First-principles data

According to VASP (rev-vdW-DF2), SiO2-STF at T = 320 K and P = 1 bar (5% Cl2, balance N2, regeneration at 0.02 bar) has a cyclic adsorption capacity of 0.308 mmol/g.
According to r²SCAN+rVV10, CuCsO(1 0 0) in No. 63 has a specific surface energy of 0.34 J m-2.
According to hybrid DFT (HSE06), SnCaCs2Cl6 in No. 225 has a calculated direct gap E_g^dir of 4.46 eV.
According to DFT (r2SCAN), Rh3Lu2Ge5 in No. 15 (NSP calculation) has a cell volume per atom of 17.3 A^3/atom.
At the DFT (r2SCAN) level, GaCr3B4 in No. 47 shows a cell volume per atom of 8.8 A^3/atom.
At the DFT (r2SCAN) level, LaAgO2 in R-3m shows a ΔE_f of -2.37 eV atom⁻¹.
According to vdW-DF-cx, thorium nitride chloride in No. 129 has a net spin moment of 0.00 μB per atom.
At the DFT (r2SCAN) level, La2GdAcO6 in Pm shows a ΔE_f of -3.65 eV atom⁻¹.
According to DFT (PBE), Cl–Si–Si–CH3 dimers has a strain and steric energy penalty of 0.08 eV per dimer and an IP of 4.81 eV.
At the DFT (r2SCAN) level, V2Ba2LiNaO8 in No. 164 shows a volumetric mass density of 4.21 g/cm^3, a decomposition energy ΔE_d (compound minus competing phases) of 103 meV/atom and a cohesive energy (E_coh) of 5.55 eV atom⁻¹.
According to r²SCAN+rVV10, thorium nitride bromide in No. 129 has a volumetric mass density of 8.52 g/cm^3 and a cohesive energy (E_coh) of 6.48 eV atom⁻¹.
According to DFT (r2SCAN), Gd4K6O9 in No. 10 has a ΔE_f of -2.60 eV atom⁻¹.
At the DFT (r2SCAN) level, RuAcGe(1 1 0) in No. 109 shows a workfunction of 3.46 eV.
According to golden rule with model ε(q) on k·p from HSE with spin-orbit coupling, exact exchange interpolated by composition, strained In4AsP3 with ε = +1.75% has a log10 of the direct electron-electron-hole Auger recombination coefficient of -29.70 cm⁶/s.
According to r²SCAN+D4, GeS3Cl(0001) in No. 155 has a specific surface energy of 0.07 J m-2.
According to r²SCAN+rVV10, Ru2MoSc in No. 225 has a net spin moment of 0.00 μB per atom.
At the DFT (r2SCAN) level, Ni9Si4B2 in No. 121 shows a cell volume per atom of 10.1 A^3/atom.
According to DFT (r2SCAN), GaTlF6 in No. 148 has a m*_DOS,e of 0.58 m_e, a minimum directional electron effective mass of 0.55 m_e, a m*_e along the heaviest axis of 0.61 m_e, a vertical energy gap from the conduction band edge to the next band up of 5.00 eV, a m*_DOS,h of 10.75 m_e and a lowest hole effective mass in any crystal direction of 4.24 m_e.
At the DFT (r2SCAN) level, CeMg2Si2-type Pd2BaAs2 shows a volumetric mass density of 7.45 g/cm^3, a decomposition energy ΔE_d (compound minus competing phases) of -13 meV/atom, a cohesive energy (E_coh) of 4.05 eV atom⁻¹ and a Fermi-level density of states of 0.25 per eV per atom.
At the DFT code (PBE) level, AlGaPAs on +0%-strained Ga2PAs (cation first) (remark: positive if it keeps its carrier in the second material) shows a VBO of 0.278 eV and a CB offset of -0.0705 eV.
At the DFT (PBE) level, RhLaS in No. 198 shows a ΔE_f of -1.26 eV atom⁻¹.
At the r²SCAN+rVV10 level, potassium calcium triiodide(1 3 1) in No. 63 shows a specific surface energy of 0.29 J m-2.
According to DFT (r2SCAN), GaCsF4 in No. 59 has a ΔE_f of -3.03 eV atom⁻¹.
According to r²SCAN+rVV10, La2PCl2 in No. 166 has a ΔE_f of -2.33 eV atom⁻¹.